First-principles data

Within r2SCAN meta-GGA, the (211) surface plane of chalcopyrite cadmium tin diphosphide (#122) is found to have a surface energy σ of 0.7 J m⁻².